Simulation summary

* (110)-oriented B20 nickel monosilicide surface (P213), slab thickness = 9.5 Å: DFT (PBEsol) WF 4.8 eV; vs lab value: NiSi (Pnma): work function 4.82 eV
* Al4N2SbP (Pm), neutral Al vacancy (site 1 of 4), 32-atom cell, from the pure elements: DFT (PBE) formation energy 0.7 eV
* monoclinic AlInN2 (Cm), C dopant on a N site (C_N) (next to 3 Al and 1 In), +1% biaxial strain in the (10-10) plane (indexed on the ordered cell), 1 in 16: PBEsol+D3 (remark: doubtful: it includes the strain energy of another functional's geometry) substitution energy E_sub 4.3 eV
* (0001)-oriented hexagonal AgMg3 surface (P63/mmc), slab thickness = 12.2 Å: LDA (VWN) (remark: doubtful) average DOS within approximately ±0.2 eV of the Fermi level 0.409 states/eV per atom